We ran rev-vdW-DF2 on Ti(NMe2)4 adsorbed on bare Pd(111) (coverage 0.95 per nm², intact) and found that its shortest bond length between an Ti atom of the adsorbate and an Pd atom of the surface is 2.78 Å.